Simulation summary

Task: estimate the r²SCAN+rVV10 result for sulfur-modified NiSi(010) (initially bare, 0.9 adsorbed S/nm², Pnma indexing with b as the smallest lattice constant) (1.13 nm² surface cell) (remark: a rebuilt layer, which a real surface needn't reach; the starting surface has a lower form).
Answer: q_Si from Bader analysis before modification, averaged over surface Si that will bond to 1 added S 0.30 e, mean Bader charge of surface Si bonded to 1 added S, after modification 0.86 e, mean interatomic distance, prior to modification, along the Si–Ni back bonds that stay intact, for surface Si binding 1 added S 2.386 Å and average length of the unbroken Si–Ni back bonds after surface modification, for surface Si atoms with 1 added S attached 2.319 Å

Task: estimate the r²SCAN+rVV10 result for W(110) + 0.5 ML O (2×1, 3-fold hollow) + 21.2 F(ads) per nm² (1.13 nm² surface cell) (remark: a rebuilt layer, which a real surface needn't reach).
Answer: initial mean Bader charge on lifted surface W with 5 bonds to added F 0.51 e, mean net Bader charge after modification, lifted surface W atoms bonded to 5 added F atoms 3.45 e, mean interatomic distance r(W–O) in the unmodified structure for back bonds that remain intact when surface W binds 5 added F and is lifted 2.042 Å and ⟨d(W–O)⟩ after modification (unbroken back bonds, lifted surface W bound to 5 added F) 1.892 Å

Task: estimate the r²SCAN+rVV10 result for HF-covered tetragonal SrTiO3(001), SrO-terminated, at 14.9 HF per nm², starting from the bare surface (1.21 nm² surface cell) (remark: a rebuilt layer, which a real surface needn't reach).
Answer: initial mean Bader charge on lifted surface O with 2 bonds to added H -1.39 e, mean net Bader charge after modification, lifted surface O atoms bonded to 2 added H atoms -1.29 e, mean interatomic distance r(O–Sr) in the unmodified structure for back bonds that remain intact when surface O binds 2 added H and is lifted 2.757 Å and ⟨d(O–Sr)⟩ after modification (unbroken back bonds, lifted surface O bound to 2 added H) 2.682 Å

Task: estimate the r²SCAN+rVV10 result for surface-hydroxylated bixbyite Y2O3(111) (3.1 × 10¹⁴ bridging OH/cm²) after HCl uptake of 4.1 × 10¹⁴ cm⁻² (1.94 nm² surface cell) (remark: a rebuilt layer, which a real surface needn't reach).
Answer: q_Y from Bader analysis before modification, averaged over surface Y that will bond to 1 added Cl 2.22 e, mean Bader charge of surface Y bonded to 1 added Cl, after modification 2.23 e, mean interatomic distance, prior to modification, along the Y–O back bonds that stay intact, for surface Y binding 1 added Cl 2.304 Å and average length of the unbroken Y–O back bonds after surface modification, for surface Y atoms with 1 added Cl attached 2.331 Å